Compound  Space group  System  Theory  Remark  Result  lab value
In3BiTe4  I4/mmm  -  HSE  -  computed energy band gap 0.0 eV  -
rhombohedral ScAuO2  No. 166  -  GGA-PBEsol  doubtful: two programs disagree under PBEsol  lattice contribution to the thermal conductivity normal to the c axis at 300 K 9.674 W/m-K; c-axis component of the lattice thermal conductivity tensor at 300 K 12.44 W/m-K  -
rhombohedral Na3ScCl6  No. 148  -  r²SCAN  -  ΔEf -2.2 eV/atom  -
NbCrC2  P4/mmm  -  RPA@PBEsol  doubtful: it includes the strain energy of another functional's geometry  NbC–CrC mixing energy (Fm-3m endmembers as reference) 82.94 meV per atom  -
cubic InSnSb  No. 216  on the lattice of AgSnSb  PBEsol+D3  without LO-TO splitting  top zone-centre optical mode 155 cm⁻¹  -
cubic IrRhZnGa  No. 216  +1.5% biaxial strain in the (110) plane  optB86b-vdW  -  volume per atom 14 A^3/atom  -
monoclinic potassium metaborate (KBO2)  No. 12  -  DFT-LDA  doubtful: it includes the strain energy of another functional's geometry  ΔEf -2.5 eV/atom  KBO2 (R-3c): formation enthalpy -981.6 kJ/mol (298.15 K)
tetragonal Cu3SbTe4  No. 121  -  r²SCAN  -  lowest Γ-point phonon frequency excluding acoustic modes (imaginary reported as negative) 53.24 cm⁻¹  -
TaV2W3C3  P3m1  on the lattice of TaNb2W3C3  HSE  -  computed energy band gap 0.0 eV  -
tetragonal In2Ga2AlAs5  No. 119  -  r²SCAN  -  electron effective mass m* 0.05 m_e  -
tetragonal MgInAlTe4  No. 82  +2% uniaxial strain along [100], other dimensions held  r²SCAN  -  mean nearest-neighbour distance 2.696 angstrom; shortest Te–X distance (X in the first shell) 2.642 angstrom; longest Te–neighbour distance in the first coordination sphere 2.832 angstrom  -
tetragonal Sr2FeO2Cl2  No. 139  -  PBEsol+SOC  -  magnetic moment 0.5 Bohr magnetons per atom  -
orthorhombic Ca2Mg2AsSe2Cl  No. 44  -  GGA-PBEsol  -  volume per atom 23 A^3/atom  -
orthorhombic HgCd3Se2Te2  No. 35  -  LAK  doubtful: it includes the strain energy of another functional's geometry  ΔEf -0.5 eV/atom  -
tetragonal Mn4Pd3Pt  No. 123  -  HSE  not the ground state  ΔEf -0.7 eV/atom  -
tetragonal PtNi3Ge2  No. 99  -  GGA-PBEsol  -  lowest Γ-point phonon frequency excluding acoustic modes (imaginary reported as negative) 76.39 cm⁻¹  -
monoclinic BaSrH3I  No. 12  -  r²SCAN  doubtful  direction-averaged hole mass mh (harmonic mean) 0.398 m_e  -
rhombohedral LiFeF6  No. 148  -  MS-PBEl  -  magnetic moment 0.4 Bohr magnetons per atom  -
hexagonal Mg3Pd2CuGa3  No. 189  -  GGA-PBEsol  without LO-TO splitting  top zone-centre optical mode 270 cm⁻¹  -
cubic CoAl2  No. 225  on the lattice of PtAl2  r²SCAN  -  magnetic moment 0.0 Bohr magnetons per atom  -
rhombohedral PdPt2Bi2  No. 166  +2% biaxial strain in the (0001) plane  r²SCAN  without LO-TO splitting  top zone-centre optical mode 165 cm⁻¹  -
hexagonal Mg2CoSn  No. 194  -2% uniaxial strain along [11-20]  HSE  -  lowest Γ-point phonon frequency excluding acoustic modes (imaginary reported as negative) 84.84 cm⁻¹  -
monoclinic Ti6TaMoGe4  No. 12  -  r²SCAN  without LO-TO splitting  top zone-centre optical mode 321 cm⁻¹  -
triclinic CsSnTe3  No. 2  -  DFT-LDA  -  electron effective mass m* 0.42 m_e  -